Calculated properties

DFT-PBE gives spinel MnCo₂S₄ a largest atomic moment of 3.43 μB, a magnetisation of 0.00 T and a lead of parallel spins over the best other order of -180 meV per magnetic atom. DFT-HSE06 predicts that FeZn₃Se₃S (Pmm2) has a largest atomic moment of 3.48 μB, a magnetisation of 0.00 T and a lead of parallel spins over the best other order of -103 meV per magnetic atom.